[r2SCAN] calcium nickel silicide (CaNiSi) (space group P2_13, no. 198): unscreened plasma energy of free electrons = 2.62 eV, lowest plasmon = 13.96 eV, plasmonic quality −ε1/ε2 at 633 nm = 0.13, sunlight absorbed by an opaque piece = 43 %, daylight through a 10 nm film = 25 %, mean interband ε2 from 800 to 2500 nm = 33
[r2SCAN] TlAg2VS4 (space group I-42m): energy above hull = 27 meV/atom, cohesive energy = 3.60 eV/atom, density = 5.30 g/cm³, formation energy with spin-orbit coupling = -0.539 eV/atom